First-principles data

crystal & symmetry & functional & remark & lowest optical phonon at the zone centre (negative if imaginary) [cm⁻¹] \\
\hline
Pd6Ge2As & P-62m & PBEsol & - & 67.72 \\
BiGaZn & F-43m, #216 & r2SCAN & - & 74.44 \\
Sc2CoIn & P4/mmm & PBEsol & - & 106.4 \\
PbMnTeO6 & P312, #149 & MACE-MPA-0 (machine-learned potential) & not the ground state & 79.64 \\
TiPd2In & P63/mmc & PBEsol & - & 59.06 \\
In2ScY2 & P4/mbm, #127 & PBEsol & - & 67.29 \\
AgMgCl3 & R-3, #148 & PET-MAD-S 1.6 (machine-learned potential) & - & 39.74 \\
Cu2PS4 & I-42m, #121 & MACE-MPA-0 (machine-learned potential) & - & 88.29 \\
ZnCd3MgTe5 & R3m, #160 & PBEsol & - & 18.37 \\
Ni2Pt7 & P-31m, #162 & PET-OMat-S (machine-learned potential) & - & 59.54 \\
Pd3NbMg2 & P4/mmm, #123 & PET-MAD-S 1.6 (machine-learned potential) & - & 80.18 \\
HgAg2GeSe3Te & Cm, #8 & MACE-MPA-0 (machine-learned potential) & - & 18.13 \\
NiZrHf2 & P4/mmm, #123 & PET-OMat-S (machine-learned potential) & - & 74.98 \\
Sn6GaIn8 & R-3, #148 & PET-OMAD-S (machine-learned potential) & - & 19.94 \\
Ir5Sc4Y & P4/mmm, #123 & PBEsol & - & 47.05 \\
Cu8AgPt3 & C2/m, #12 & PBEsol & - & 52.89 \\
Zn3Ni2Pd & P4/mmm, #123 & SevenNet-l3i5 (machine-learned potential) & - & 86.87 \\
HfTi2CrC4 & C2/m & SevenNet-l3i5 (machine-learned potential) & - & 135.6 \\
ZnTiMg & P4/nmm, #129 & PET-MAD-S 1.6 (machine-learned potential) & - & 106.2 \\
Cs5F4Cl & C2/m, #12 & PBEsol & - & 31.57 \\
TaTi5 & P-62m, #189 & PBEsol & - & 59.48 \\
Ni5Pd2Co & Immm, #71 & PET-OMat-S (machine-learned potential) & - & 81.07 \\
Y6Sb5Se & C2/m, #12 & MACE-MPA-0 (machine-learned potential) & - & 65.05 \\
BiSn2AgNi3 & Cm, #8 & PBEsol & - & 66.64 \\
AuSrSbTe3 & P2_1/m, #11 & PBEsol & - & 25.09 \\
AgScGe & P-6m2, #187 & PET-OMAD-S (machine-learned potential) & - & 93.81 \\
Zn2HgS2Te & Imm2, #44 & Stillinger-Weber (force field) & - & 71.69 \\
TiNaCs2F6 & Fm-3m, #225 & SevenNet-l3i5 (machine-learned potential) & - & -36.01 \\
Pb3MgS4 & R-3m, #166 & PET-OMAD-S (machine-learned potential) & - & 39.24 \\
Cd5Se4Te & I-4, #82 & PBEsol & - & 43.17 \\
Cs2InBiI6 & R-3 & PET-OMat-S (machine-learned potential) & - & 10.48 \\
Al3CuTi4 & R3m, #160 & PET-OMAD-S (machine-learned potential) & - & 39.87 \\